Simulation summary

GGA-PBE gives Pt₄Zn₃Si₃ in P2/m an average first-shell bond length around the Si site of 2.725 Å.